[ωB97M-V//ωB97X-D3(BJ) (ωB97X-V for some structures)] gas-phase protolysis Ru(acac)2(CO)2 + HCl → Ru(acac)Cl(CO)2 + Hacac, Hacac: acetylacetone (enol), acac: acetylacetonate (remark: this method missed its lab check on activation energies; the saddle lies below the separated products): activation enthalpy at 298 K (from separated reactants, singlet path) = 67.2 kJ/mol
[r2SCAN meta-GGA] amorphous multicomponent oxide with In, Ga and Zn cations in a mole ratio of 5:1:6, O atom (bonded to 2 In and 2 Zn; 3.63 Å from the defect) at an O vacancy with one H 3.3 Å away (charge -1; as H on metal; the missing O was bonded to 2 In and 2 Zn; the metals nearest to the vacant site are In at 1.6 Å, Zn at 1.8 Å, Zn at 2.0 Å, Zn at 2.3 Å and Zn at 3.6 Å) (remark: such values missed their lab check; a learned potential made the glass; it may ionize in a larger cell; metals trap two of the electrons, and in HSE06 such forms are almost never as stable as charge +1): quadrupole coupling C_Q of ¹⁷O = 2.12 MHz, field-gradient asymmetry η = 0.87